Simulation summary

Compound	Space group	System	Method	Remark	Result	measured
Ni₃Cu intermetallic	R3̄m, No. 166	-	PET-OMat-S (machine-learned potential)	-	E_f 0.02 eV per atom	-
Sc2AlSe	R-3m	-	DFT-r2SCAN	-	a 3.634 Å; unit cell dimension c 22.18 Å; theoretical density 3.847 g cm⁻³; mean nearest-neighbor separation 2.755 Å; mean separation ⟨d⟩ between aluminum and its 6 closest neighbors 2.884 Å	-
(100) Cd₂OSe surface	Cmc2₁, No. 36	thickness t = 9.3 Å	MACE-MPA-0 (machine-learned potential)	-	surface energy σ 0.44 J/m2	-
W3CrB4	P1	Se substituting for B (site 4 of 4), 1 in 16	DFT-r2SCAN	-	electronic density of states near the Fermi level (within about 0.4 eV) 0.424 states/eV per atom	-
copper(II) aluminate spinel	-	neutral antisite Cu on the Al sublattice (Cu(Al)), 28 atoms/cell	N12	doubtful: the average over energy may be far from the value at the Fermi level itself, and can even change the other way	electronic density of states near the Fermi level (within about 0.4 eV) 0.566 states/eV per atom	-
BiBrMnSe₂	-	thin film exposing the (001) face, thickness of about 13 Å, with substitution of the outermost Bi by Sb	HSE12	-	magnetization M 1.00 μ_B/atom	-
WZn₆ intermetallic	Fm3̄m, No. 225	-	DFT-PBEsol	doubtful	electronic density of states near the Fermi level (within about 0.4 eV) 0.553 states/eV per atom	-
Cu2ZnIn2SeS4	Cm	-	DFT-PBEsol	-	E_f -0.54 eV per atom	-
La3Y2	R-3m	(0001) surface, 14.6 Å film	PET-OMAD-S (machine-learned potential)	-	surface energy σ 0.60 J/m2	-
magnesium gallium tin nitride (MgGaSnN₃)	Cc, No. 9	neutral Sn vacancy (V(Sn)), 36 atoms/cell	r2SCANh	-	theoretical HOMO-LUMO energy gap ΔEHL 0.965 eV; net magnetic moment of the simulation cell (spin only) 4 μB; largest local magnetic moment (spin contribution) 0.702 μB	-
monoclinic europous iodide	-	-	DFT-PBEsol	-	minimum interatomic distance 3.202 Å	-
mercury zinc telluride (Hg₂ZnTe₃)	P3m1, No. 156	-	OFR2	doubtful: it includes the strain energy of another functional's geometry	E_f -0.25 eV per atom	-
HfFeAl5	P4/mmm	Zn substituting for Fe, 1 in 4	HSEsol	-	electronic density of states near the Fermi level (within about 0.4 eV) 0.274 states/eV per atom	-
magnesium cadmium telluride (MgCd₃Te₄)	Amm2, No. 38	-	DFT (LDA)	-	theoretical widest DOS gap near the Fermi level EF 0.796 eV; theoretical HOMO-LUMO energy gap ΔEHL 0.796 eV	-
ScSe2	-	(001) film, about 10 Å thick	TASK	-	ionization potential (IP) 5.47 eV	-
NbIrCuAl	F-43m	Ge substituting for Al, 1 in 8	PET-OMat-S (machine-learned potential)	-	substitution energy 1.27 eV	-
magnesium mercury telluride (MgHgTe₂)	I4̄2d, No. 122	(110) surface, thickness t = 11.4 Å	DFT-PBEsol	-	ionization potential (IP) 5.35 eV	-
SrGa4O7	C2/c	As substituting for O (site 4 of 4), 1 in 14	DFT (LDA)	doubtful	theoretical widest DOS gap near the Fermi level EF 0.753 eV	-
GeO₈SnZn₄	C2/m, No. 12	neutral antisite Sn on the Zn sublattice (Sn(Zn)) (6-fold site), 28-site supercell, all Δμ = 0 relative to the elemental phases	MACE-MPA-0 (machine-learned potential)	-	formation energy 1.97 eV	-
CaPtP	P63/mmc	(11-20) surface, 4.0 Å film	rev-vdW-DF2	doubtful: it includes the strain energy of another functional's geometry	surface energy σ 1.25 J/m2	-
6H-SiC	P63mc	-	DD-PBE0	-	theoretical widest DOS gap near the Fermi level EF 2.993 eV; theoretical HOMO-LUMO energy gap ΔEHL 2.993 eV	band gap 3.0 eV (6H, 300 K)
Br₂FKSn	P2₁/m, No. 11	-	PET-MAD-S 1.6+D3(BJ) (machine-learned potential)	-	E_f -1.93 eV per atom	-
NaCl-type indium(II) telluride	-	Se on the Te site (Se(Te)), 1 out of 16	DFT-r2SCAN	-	electronic density of states near the Fermi level (within about 0.4 eV) 0.431 states/eV per atom	-
manganese copper iron germanide (MnCu₃Fe₂Ge₆)	C2/m, No. 12	-	DFT-PBEsol	-	electronic density of states near the Fermi level (within about 0.4 eV) 0.618 states/eV per atom; spin polarization P close to the Fermi level -3.96 %; largest local magnetic moment (spin contribution) 1.639 μB; mixing enthalpy with respect to Cmmm Mn₂FeGe₃ and Cmmm Cu₂FeGe₃ 6.212 meV/atom	-